First-principles data

| compound | system | method | result |
|---|---|---|---|
| product complex of the gas-phase abstraction WH2Cp2 + H → WHCp2 + H2 | S = 1/2 | ωB97X-D3(BJ) | d(W–H) for the bond broken by the reaction 3.32 Å; Mayer bond order (MBO) of the W–H bond cleaved during the reaction 0.03; interatomic distance for the H-H bond made in the reaction 0.76 Å; H–H Mayer bond order (bond formed in the reaction) 0.97 |
| WOCl4 + AlH(CH3)2 → WH(O)Cl3 + Al(CH3)2Cl (gas-phase ligand exchange) | - | ωB97X-D3(BJ) | interatomic distance R(W-H) of the newly created bond in the first product 1.69 Å; Mayer bond order (MBO) of the newly formed W–H bond in the first product 0.91; Hirshfeld charge of W in the first product 0.64 e; distance between the newly bonded Al and Cl atoms in the second product 2.11 Å; Mayer bond order of the new Al-Cl bond in the second product 1.14; Hirshfeld charge at the Al center of the second product 0.58 e |
| WCl6 + BH3 → WHCl5 + BH2Cl (gas-phase ligand exchange) | - | ωB97X-D3(BJ) | interatomic distance R(W-H) of the newly created bond in the first product 1.65 Å; Mayer bond order (MBO) of the newly formed W–H bond in the first product 0.87; Hirshfeld charge of W in the first product 0.53 e |